DFT results

InMe3 adsorbed on bare tetragonal W2N(001), of the β-Mo2N type, coverage 0.68 per nm², reacted: split into InCH3 (on W) and 2 × CH3 (on W), 2 In-C bonds opened | r²SCAN+rVV10 (remark: the surface is metastable, as it has a lower form) | QTAIM net charge on the adsorbate's original atoms: -0.95 e | adsorbate-induced work function change: 0.23 eV